Calculated properties

fluorinated anatase TiO2(101), with 5.2 terminal F and 5.2 bridging F per nm², after adsorbing 6.9 HF per nm², 1.16 nm² cell | RPBE//r²SCAN+rVV10 (remark: a rebuilt layer, which a real surface needn't reach) | shift of the vacuum level from the unmodified surface (against the potential deep in the slab) -0.29 eV